First-principles data

r2SCAN+rVV10 run on zb-AlN:Ga,La with Ga on 8.33% and La on 8.33% of cation sites, cell and ions relaxed to zero stress, single Al40Ga4La4N48 SQS cell finished: effective coordination number of Al = 4.0, mean bond length of Al = 1.904 Å, effective coordination number of La = 4.0, mean bond length of La = 2.302 Å, effective coordination number of Ga = 4.0, mean bond length of Ga = 1.965 Å
PBEsol run on diffusion of the Si vacancy along the coincidence interface of tetragonal MoSi2(110) with Ru(0001), 7:19 coincidence cell, rotation angle 4.2°, Ru strained by 1.6% and 1.3% (remark: the same calculation in r2SCAN missed its lab check; an idealized interface) finished: migration barrier in the easiest direction minus the bulk's, plus the segregation energy = -0.31 eV
RPBE//rev-vdW-DF2 run on surface reaction HI(ads) + F(ads) → HF(ads) + I(ads) on Ru(0001) bearing 11.8 preadsorbed F per nm², surface cell area 1.02 nm² (remark: an adsorbed state may be short-lived; the barrier may be far too high, as the top wasn't joined to the reactant; a lower path, on which other bonds change too, may exist; no saddle, as the path falls straight to the products) finished: energy of the proposed path's top above the separately adsorbed products = 2.59 eV
r2SCAN on r2SCAN+rVV10 geometries run on fluorinated anatase TiO2(101), with 5.2 terminal F and 5.2 bridging F per nm², C atom (bonded to 3 H and C) of intact adsorbed acetic acid, areal coverage of 0.86 per square nanometer finished: Bader charge of C (ground state) = 0.01 e, Bader charge of C (with the core hole, counting its charge) = -1.13 e, adsorbate's gain of Bader electrons with the core hole (which overstates the charge transfer) = 0.13
optB88-vdW//rev-vdW-DF2 run on bond scission of adsorbed CHCO that gives CHC* and O* on rhodium (100) (remark: the same calculation in rev-vdW-DF2 missed its lab check) finished: activation barrier from the adsorbed reactant = 1.82 eV
r2SCAN+rVV10 run on clean InP(110), reaction SiH3(NiPr2) → SiH3* + NiPr2* (dissociative adsorption), 1.47 nm² surface cell finished: length of the new Si-P bond in the product = 2.23 Å, length of the new N-In bond in the product = 2.09 Å
transition-state theory on HSE06-D3(BJ)//r2SCAN+rVV10 with a ωB97M-V cluster correction run on otherwise H-covered 4H-SiC(11-20), reaction F* + H* → HF(g) (recombinative desorption) at two bonded surface atoms (Si-F and C-H), 1.07 nm² cell (remark: r2SCAN+rVV10 missed its lab check on barriers; the products lie above the transition state) finished: log10 of the rate constant of crossing the barrier in s⁻¹ (1100 °C) = -0.5, log10 of the rate constant of crossing the barrier in s⁻¹ (1350 °C) = 1.7, log10 of the rate constant of crossing the barrier in s⁻¹ (1600 °C) = 3.4
r²SCAN run on a-InGaO (In:Ga = 1:5), O atom (bonded to 1 In and 2 Ga; 2.88 Å from the defect) at an O vacancy (charge 0; the missing O was bonded to 1 In and 2 Ga; nearest metals Ga at 1.4 Å, In at 1.7 Å, Ga at 2.6 Å, Ga at 3.5 Å and Ga at 3.5 Å) (remark: such values missed their lab check; a learned potential made the glass; includes a lasting rearrangement of the glass) finished: quadrupole coupling C_Q of ¹⁷O = 5.25 MHz, field-gradient asymmetry η = 0.54
RPBE ΔSCF on r2SCAN+rVV10 geometries run on bare Ti(0001) surface, C atom (in C2H5O; bonded to 2 H, O and C) of reacted EtOH (split into C2H5O (on Ti) and H (on Ti)), areal coverage of 0.84 per square nanometer (remark: not checked against measurements; other products may be lower) finished: core-level C 1s binding-energy shift (relative to C bonded to 2 H, O and C in gaseous EtOH, after adding the adsorbate-free surface's work function) = -1.36 eV
RPBE//r2SCAN+rVV10 run on β-Si3N4(0001) with surface group densities of 6.0 nm⁻² for NH2 and 6.0 nm⁻² for NH, etch step (*N)2(*NH)SiH + HF(g) + H2O(g) → (*N)2(*NH)SiF + H2(g) + H2O(g) (HF replacing H, with H2O as the proton's relay), 1.50 nm² surface cell (remark: r2SCAN+rVV10 missed its lab check on barriers; a higher saddle may lie on the way) finished: activation barrier (from the adsorbed state) = 2.04 eV
r2SCAN-D4/SMD//B3LYP-D4 run on aqueous oxidation of the Si-P bond of Si(OH)3-PH2 (a cluster model of phosphorus-doped silicon) by peracetic acid, extra explicit H2O: 3, etchant: 1 mol/L, reaction type: multistep oxidation (remark: this method missed its lab check; B3LYP-D4 and ωB97M-V disagree, so the saddle may be misplaced) finished: Gibbs energy barrier at 25 °C (largest rise from the reactants or any minimum reached first) = 40.0 kJ/mol, log10 of the Eyring rate per bond in s⁻¹ (25 °C, 1 mol/L of etchant) = 5.8
DD-PBE0 on HSE06 geometries run on C in Fd-3m, vanadium substitutional, charge -1, spin 1, about Td symmetry, nucleus: C with 4 C at 1.54 Å, 3.56 Å from the atom with the most spin, mean of 6 alike finished: isotropic ¹³C hyperfine coupling a = -0.01 MHz, axial ¹³C hyperfine coupling b (A∥ = a + 2b) = 0.46 MHz, net spin on the atom (in its Voronoi cell) = 0.000 electrons